{"compound": "zinc-blende gallium mononitride", "space_group": "F-43m", "system": "cell parameters taken from AlN", "method": "PBE+D3", "orientationally averaged electronic relative permittivity εr,∞": 5.482, "long-wavelength index of refraction (isotropic average)": 2.341, "optical birefringence (extraordinary minus ordinary)": 0.000, "expt.": "unstrained GaN (zinc blende, F-43m): electronic permittivity 5.35 (single crystal, 300 K); unstrained GaN (zincblende, F-43m): refractive index 2.25 (at 1550 nm)"}